With diffusion Monte Carlo on cohesion (with LDA's fixed nodes), we obtain for Ba6SrI14 [R-3] a cohesive energy by diffusion Monte Carlo of 3.65 eV per atom.
Calculations on BrF5 [Pnma] with diffusion Monte Carlo on cohesion (with LDA's fixed nodes) yield a cohesive energy by diffusion Monte Carlo of 1.73 eV per atom.
Calculations on Si2O3S [P21] with diffusion Monte Carlo on cohesion (with LDA's fixed nodes) yield a cohesive energy by diffusion Monte Carlo of 5.87 eV per atom.
Calculations on Cs3SiTe3 [C2/m] with diffusion Monte Carlo on cohesion (with LDA's fixed nodes) yield a cohesive energy by diffusion Monte Carlo of 3.06 eV per atom.
With diffusion Monte Carlo on cohesion (with LDA's fixed nodes), we obtain for B24C3O2 [Cm] a cohesive energy by diffusion Monte Carlo of 6.37 eV per atom.
With diffusion Monte Carlo on cohesion (with LDA's fixed nodes), we obtain for MgB2C2 [Cmce] a cohesive energy by diffusion Monte Carlo of 5.99 eV per atom.
Calculations on Be23Si5N22 [Pm] with diffusion Monte Carlo on cohesion (with LDA's fixed nodes) yield a cohesive energy by diffusion Monte Carlo of 5.42 eV per atom.
Calculations on anti-K2NiF4-type Ba4As2O with diffusion Monte Carlo on cohesion (with LDA's fixed nodes) yield a cohesive energy by diffusion Monte Carlo of 4.09 eV per atom.
Calculations on BeO [P42/mnm] with diffusion Monte Carlo on cohesion (with LDA's fixed nodes) yield a cohesive energy by diffusion Monte Carlo of 6.08 eV per atom. Experimentally, BeO (P63mc) has a cohesive energy of 6.12 eV per atom (heats of formation).
Calculations on Be2TeSe [I-42d] with diffusion Monte Carlo on cohesion (with LDA's fixed nodes) yield a cohesive energy by diffusion Monte Carlo of 3.67 eV per atom.
With diffusion Monte Carlo on cohesion (with LDA's fixed nodes), we obtain for Mg4(CN2)N2 [Pnma] a cohesive energy by diffusion Monte Carlo of 4.43 eV per atom.
Calculations on Na2TeI6 [P312] with diffusion Monte Carlo on cohesion (with LDA's fixed nodes) yield a cohesive energy by diffusion Monte Carlo of 2.09 eV per atom.
With diffusion Monte Carlo on cohesion (with LDA's fixed nodes), we obtain for rock-salt calcium sulfide [Fm-3m] a cohesive energy by diffusion Monte Carlo of 4.83 eV per atom. As measured, it has a cohesive energy of 222 kcal/mol (six-coordinate structure).
With diffusion Monte Carlo on cohesion (with LDA's fixed nodes), we obtain for Al2SiSe [I-42d] a cohesive energy by diffusion Monte Carlo of 3.95 eV per atom.
With diffusion Monte Carlo on cohesion (with LDA's fixed nodes), we obtain for rock-salt cesium fluoride a cohesive energy by diffusion Monte Carlo of 3.67 eV per atom. When CsF (Fm-3m) is measured, the cohesive energy is 164.5 kcal/mol.
With diffusion Monte Carlo on cohesion (with LDA's fixed nodes), we obtain for Mg19SbC2ON7S2 [P63/mmc] a cohesive energy by diffusion Monte Carlo of 3.59 eV per atom.